{"compound": "interstitial oxygen near the interface between amorphous HfO2 and the underlying amorphous In3GaZn2O8", "system": "5.1 Å into the amorphous HfO2 from interface 1, bonded to 3 Hf + 1 O at charge +2, bonded to 3 Hf at charge -2", "method": "r2SCAN", "remark": "one site in one model; a metastable level in HSE06; the glass itself may hold the carrier; the defect moves or rebonds away from this site; the same calculation in HSE06 missed its lab check", "thermodynamic transition level ε(0/-1) relative to the valence band maximum of amorphous In3GaZn2O8 [eV]": 0.31}
{"compound": "O vacancy near the amorphous Al2O3/amorphous In3GaZn2O8 interface", "system": "1.3 Å into the amorphous Al2O3 from interface 1", "method": "HSE06", "remark": "one site in one model; one charge is only metastable; the defect moves or rebonds away from this site; a lower state of another sort isn't counted; a lower structure may be missing; this method missed its lab check", "thermodynamic transition level ε(+2/+1) relative to the valence band maximum of amorphous In3GaZn2O8 [eV]": 4.02, "thermodynamic transition level ε(+2/0) relative to the valence band maximum of amorphous In3GaZn2O8 [eV]": 3.37}